Simulation summary

rev-vdW-DF2 gives the reaction Co(iPr-amd)* → Co* + iPr-amd* on Co/Si-terminated CoSi(100) (iPr-amd: N,N'-diisopropylacetamidinate) (remark: DFT didn't follow the whole path) a dTS(Co-N), breaking bond of 2.79 Å, a magnitude of the imaginary vibrational wavenumber at the saddle point, slab kept rigid of 86 cm-1, a total net Bader charge of the adsorbed species in the TS geometry of -0.43 e and a ZPE correction to the forward barrier of -0.04 eV.

transition-state theory on rev-vdW-DF2//r²SCAN+rVV10 gives the reaction HfCp(NMe2)3 → C11H22HfN3* + H* (by C-H scission; HfCp(NMe2)3 = (cyclopentadienyl)tris(dimethylamido)hafnium) at a full inhibitor layer of ethanethiol (bound by EtSH → C2H5S* + ½ H2; 6.1 per nm²), less one molecule per cell, on W(110) (clean surface) (1.48 nm² slab cell, gas phase at 10 Pa) (remark: not checked against measurements; a product has no bond to the surface, and might desorb; with estimated vibrations) a log10(k_rev/s⁻¹) at 250 °C of 8.5.

harmonic transition-state theory on r²SCAN+rVV10//rev-vdW-DF2 predicts that the reaction Al(acac)(CH3)2* → Al(acac)(CH3)* + CH3* on Mo(111) (acac: acetylacetonate) (remark: the same calculation in rev-vdW-DF2 missed its lab check on barriers) has a log10(k1/s⁻¹), forward step, T = 200 °C of 6.1, a log10(k1/s⁻¹), forward step, T = 300 °C of 7.5, a log10(k1/s⁻¹), forward step, T = 400 °C of 8.4, a log10 of the reverse rate coefficient in s⁻¹ per surface site at 300 °C, for unit coverages of the reacting species of 1.0 and a log10 of the reaction probability per incident gas molecule at 300 °C of 0.0.

r²SCAN-D4//ωB97X-D3(BJ) predicts that the gas-phase dissociative electron attachment e⁻ + SiMe3(acac) → SiMe3⁻ + acac (acac: acetylacetonato) (remark: not checked against measurements) has a thermodynamic threshold energy at 0 K of 3.27 eV.

r2SCAN gives a Zn atom (bonded to 5 O; to 4 O without the defect; 3.75 Å from the defect) at an O vacancy holding one H (charge -1; as H on metal; the missing O was bonded to 1 In and 3 Zn; nearest metals Zn at 1.7 Å, Zn at 1.9 Å, Zn at 2.6 Å, In at 3.1 Å and Ga at 3.3 Å) in amorphous InGaZnO4 (remark: not checked against measurements; a learned potential made the glass; metals trap two of the electrons, and in HSE06 such forms are almost never as stable as charge +1; without the cell's charged background, about 0.2 eV higher per unit of positive charge; with the core hole its sign may differ) a ΔEB(Zn 1s, initial state) with respect to the pristine-film Zn average of -0.07 eV and an initial-state zinc 1s core-electron binding energy minus that of the same atom without the defect of -0.14 eV.

r²SCAN+rVV10//rev-vdW-DF2 predicts that breakdown of OC(O)C(O)CC(O)O already adsorbed on copper (111) into CC(O)C(O)O* and CO2* (remark: not checked against measurements) has a reaction energy for separately adsorbed reactants and products of 0.50 eV.

r²SCAN+rVV10 gives a surface O atom (bonded to 3 Hf, and to Hf of the adsorbate; 3.7 Å below the adsorbate-free surface's top heavy atom; one of 2 alike) beside intact adsorbed HfF4 on amorphous HfO2 surface with OH at an areal density of 6.7 nm⁻² (adsorbed at an areal density of 0.84/nm²) (remark: one small patch, and a learned potential made the glass) a min. O-Hf bond distance of 2.08 Å, a distance from O to its farthest bonded Hf neighbor of 2.39 Å and an O–Hf(ads) bond length of 2.16 Å.

ωB97M-V//ωB97X-D3(BJ) predicts that gaseous SiOF(OH) (name: fluoro(hydroxo)oxosilicon) has a silicon 3s content of the orbital containing the added electron in the relaxed negative ion of 30 %, a silicon 3p content of the orbital containing the added electron in the relaxed negative ion of 25 %, an oxygen 2p content of the orbital containing the added electron in the relaxed negative ion of 24 %, a fluorine 2p content of the orbital containing the added electron in the relaxed negative ion of 5 %, a proportion of the added electron's orbital lying outside the occupied shells of the free atoms at the optimized anion geometry of 13 % and a r_rms (added-electron orbital, anion at its optimized geometry) of 1.8 Å.